DFT results

clausthalite (PbSe), (110) surface, d_slab = 15.4 Å; DFT-PBE; avg. NN distance rNN 2.987 Å; film thickness (nucleus to nucleus) 13.08 Å; minimum nearest-neighbour distance 2.914 Å
CsZnBr3 (space group P63/mmc); RPBE; directionally averaged hole effective mass (harmonic mean) 1.786 m0; polycrystalline shear modulus in the Voigt-Reuss-Hill approximation 6.53 GPa; Young's modulus (Voigt–Reuss–Hill average) 17.16 GPa; C11 25.15 GPa; C12 10.26 GPa; C13 6.84 GPa
Zn2SeTe (space group P3m1), (11-20) surface, 6.1 Å film; WC; IP 5.63 eV
GdGaO3 (space group R3c); DFT (LDA); crystal density 8.406 g/cm3; avg. NN distance rNN 1.996 Å; lattice parameter a 5.405 Å; unit cell dimension c 12.88 Å; mean bond length at the Ga site for 6-fold coordination 1.953 Å; mean bond length at the Gd site for 6-fold coordination 2.382 Å
FeB-type TiSi (space group Pnma), neutral C interstitial (C_i), supercell of 32 atoms, under titanium-rich conditions; DFT-PBE; energy of formation 1.66 eV
delta-HfN, neutral N interstitial (N_i), supercell of 32 atoms, under hafnium-rich conditions; rVV10 (remark: doubtful: it includes the strain energy of another functional's geometry); energy of formation 7.05 eV
A15 Zr3Sn, Y-for-Zr substitution (YZr), substitution level 1/24; MACE-MPA-0 (machine-learned potential); substitutional energy 0.42 eV
InGa4AlN6 (space group Cm), neutral Ga vacancy (VGa) (site 4 of 4), 36-atom simulation cell; revPBE+D3(BJ); computed largest spacing between adjacent energy levels near the Fermi level 1.234 eV; computed energy gap between occupied and unoccupied states 0.000 eV